DFT results

| Crystal | Symmetry | Case | Theory | Calculated Eg (direct) [eV] |
|---|---|---|---|---|
| LaScInN3 | P2/m | in the unit cell of YScInN3 | hybrid DFT (HSE06) | 1.130 |
| Rb2Mg2PBi | P4mm | in the unit cell of K2Mg2PBi | PBEsol+D3 | 0.885 |
| SnSi3 | Pmmn | uniaxial [010] strain of -1.5% | mTASK | 1.131 |
| SrBeSbH | P3m1 | +3% [0001] uniaxial strain, lateral dimensions fixed | DD-PBE0 | 2.745 |